Computed values

rMS-RPBEl gives a film, in (010) orientation, of Mo2TaW (~9 Å thick, indexed on the ordered crystal's axes) a work function of 4.52 eV. DFT (LDA) gives the (110) Al2CuNi surface (No. 225) (t_film = 4.1 Å) (remark: doubtful) a work function of 4.92 eV. r2SCAN+rVV10 gives the (001) CoPt2 surface (No. 141) (t_film = 5.7 Å) a work function of 5.22 eV. TM gives the (11-20) Pd5Pt surface (No. 187) (t_film = 8.2 Å) a work function of 4.88 eV. optB88-vdW predicts that a film, in (100) orientation, of AuGaNi2 (~9 Å thick, indexed on the ordered crystal's axes, outermost Ni replaced by Pt) has a work function of 4.95 eV. DFT (r2SCAN) gives the (100) surface of BaAgGa3 (I4mm) (4.5 Å film) a work function of 3.48 eV. DFT (LDA) gives the (110) tetragonal C2Ce surface (No. 139) (t_film = 15.7 Å) a work function of 2.98 eV. Experiment gives C2Ce (I4/mmm) a work function of 2.49 eV. DFT (LDA) gives the (110) ordered Mg0.5Cd0.5S0.5Se0.5 surface (No. 123) (t_film = 16.3 Å) a work function of 5.18 eV. DFT (PBEsol) gives the (11-20) Ge4NiPt2 surface (No. 166) (t_film = 9.8 Å) (remark: doubtful: the cells may differ in a second way, such as a distortion that only some of them made, so their differences needn't come from the stated change) a work function of 4.82 eV. DFT (PBEsol) gives the (11-20) AsClCu2 surface (No. 156) (t_film = 10.0 Å) a work function of 5.32 eV. SOGGA predicts that the (001) surface of PtAg8 (I4/mmm) (6.0 Å film) has a work function of 4.47 eV. hybrid DFT (HSE06) gives the (11-20) CoNi2Si4Ti2 surface (No. 156) (t_film = 3.8 Å) a work function of 4.22 eV. DFT (r2SCAN) gives the (010) surface of YbFeGe (C2/m) (8.2 Å film) (remark: doubtful) a work function of 3.71 eV. hybrid DFT (HSE06) predicts that the (001) AlPd2 surface (No. 62) (t_film = 11.7 Å) has a work function of 4.39 eV. DFT (PBEsol) predicts that the (11-20) Ag2MgSrZn2 surface (No. 164) (t_film = 9.0 Å) has a work function of 3.71 eV. DFT (PBEsol) predicts that the (100) surface of La5InSe4 (I4/m) (9.7 Å film) has a work function of 2.83 eV.